First-principles data

HfO<sub>2</sub>(-111) (monoclinic, fluorinated, F coverage 18.3 nm⁻²), surface Hf atom (bonded to 3 O and 4 F, and to N of the adsorbate; 2.2 Å below the adsorbate-free surface's top heavy atom) beside intact adsorbed benzotriazole, at a coverage of 0.76/nm²
functional: r²SCAN on r²SCAN+rVV10 geometries
remark: the surface is metastable, as it has a lower form; a bond of the surface opens
ground-state partial charge on Hf from Bader analysis: 2.69 e
Bader charge on Hf in the core-hole state, including the charge of the hole: 2.87 e

an extra Hf atom in amorphous W64B20N16, relaxed from the largest voids, mean over sites
functional: r²SCAN
remark: a learned potential made the glass
electrons lost by Hf at the lowest-barrier hop's transition state (Bader analysis): 1.71 e
Bader volume of Hf at the transition state of the easiest hop: 12.6 Å³
magnetic moment of Hf at the saddle point of the lowest-barrier hop: 0 Bohr magnetons
NN distance of Hf (saddle point, lowest-barrier hop): 2.08 Å

hydroxylated α-Al<sub>2</sub>O<sub>3</sub>(0001) termination with 15.3 μ-OH/nm², Hf atom (in a molecule with no bond to the surface; bonded to 4 O) of intact adsorbed Hf(OtBu)4, at a coverage of 0.73/nm²
functional: r²SCAN on r²SCAN+rVV10 geometries
ground-state partial charge on Hf from Bader analysis: 2.55 e
Bader charge on Hf in the core-hole state, including the charge of the hole: 2.69 e
adsorbate's uptake of Bader electrons in response to core ionisation (overstates the charge transfer): 0.06

IrO<sub>2</sub> in P4<sub>2</sub>/mnm, vacancy-mediated Hf diffusion, replacing iridium, with an iridium-site vacancy as its partner
functional: r²SCAN
remark: a structure wasn't relaxed in its final electronic state
q<sub>Bader</sub>(Hf) at the transition state: 2.74 e
transition-state hafnium magnetic moment: 0 Bohr magnetons
relaxation volume at the saddle point: 8.5 Å³
minimum Hf-O distance at the transition state: 2.02 Å

(-111)-oriented monoclinic ZrO<sub>2</sub> after surface hydroxylation (4.5 × 10¹⁴ OH/cm² in bridging sites), Hf atom (bonded to 6 C and 2 Cl, and to 2 O of the surface) of intact adsorbed HfCp2Cl2, at a coverage of 0.75/nm²
functional: r²SCAN on r²SCAN+rVV10 geometries
remark: partly dissociated, with a bond stretched by over 18%; at best metastable, as a reacted form is lower; a bond of the surface opens
ground-state partial charge on Hf from Bader analysis: 2.36 e
Bader charge on Hf in the core-hole state, including the charge of the hole: 2.27 e
adsorbate's uptake of Bader electrons in response to core ionisation (overstates the charge transfer): 0.28

HfZrO<sub>4</sub> in Pc, La on the Zr site adjacent to N on the O site, polar orthorhombic phase, Hf and Zr in alternate (001) planes, charge 0, on the O site with 2 Zr at 2.04 to 2.16 Å and 1 Hf at 2.13 Å, atom: Hf with 6 O at 2.00 to 2.25 Å and 1 N at 2.14 Å, 2.1 Å from the defect
functional: r²SCAN
ground-state q<sub>Bader</sub>(Hf): 2.58 e
change in Hf Bader charge relative to the perfect crystal: -0.08 e

substitutional Hf on the Ru site in amorphous Ru<sub>37</sub>Ta<sub>37</sub>N<sub>26</sub>, mean of the per-site values
functional: r²SCAN
remark: a learned potential made the glass
QTAIM charge of Hf: 1.50 e
atoms-in-molecules (AIM) volume of Hf: 12.9 Å³
magnetic moment on Hf: 0 Bohr magnetons
distance from Hf to its nearest neighbor: 2.38 Å

pristine molybdenum (110) substrate, Hf atom (bonded to 4 O, and to Mo of the surface) of intact adsorbed Hf(OEt)4, at a coverage of 0.65/nm²
functional: r²SCAN on r²SCAN+rVV10 geometries
ground-state partial charge on Hf from Bader analysis: 2.15 e
Bader charge on Hf in the core-hole state, including the charge of the hole: 1.83 e
adsorbate's uptake of Bader electrons in response to core ionisation (overstates the charge transfer): 1.15

NiSi<sub>2</sub> in Fm-3m, Hf on the Ni site
functional: r²SCAN
q<sub>Bader</sub>(Hf): 1.25 e
magnetic moment on the Hf atom: 0 Bohr magnetons
relaxation volume ΔV<sub>rel</sub>: 22.6 Å³
minimum Hf-Si distance: 2.51 Å